| compound | symmetry | functional | remark | formation energy [eV per atom] | lab value |
|---|---|---|---|---|---|
| NiZnTe₂ | R3m | SevenNet-0 (machine-learned potential) | - | -0.28 | - |
| ScZn₃C₂ | P6/mmm | PET-OMat-S (machine-learned potential) | - | 0.70 | - |
| PtNiSi₂ | Pmn2₁ | DFT (PBEsol) | - | -0.65 | - |
| HfZr3Cu2 | P2/m | DFT (PBEsol) | doubtful: it includes the strain energy of another functional's geometry | -0.14 | - |
| defect chalcopyrite HgAl₂Te₄ | - | LAK | doubtful: it includes the strain energy of another functional's geometry | -0.38 | - |
| InB₃N₄ | P3m1 | DFT (PBE) | - | -0.20 | - |
| CaRu₂ZrO₆ | R32 | DFT (PBEsol) | - | -1.98 | - |
| EuSn₃ | P4/mmm | r2SCAN meta-GGA | - | -0.48 | EuSn3 (AuCu3 type, Pm-3m): formation enthalpy = -50.48 kcal/mol |
| delta-WN | P-6m2 | SevenNet-l3i5 (machine-learned potential) | - | -0.12 | formation enthalpy = -24.5 kJ/mol (δ, WC-type, 298 K) |
| LuPd2Si2 | I4/mmm | MACE-MPA-0 (machine-learned potential) | - | -0.91 | - |
| Sr₂HfTiO₆ | P4/mmm | DFT (PBE) | - | -3.20 | - |
| HgZn₅Te₆ | Cm | PET-MAD-S 1.6 (machine-learned potential) | - | -0.53 | - |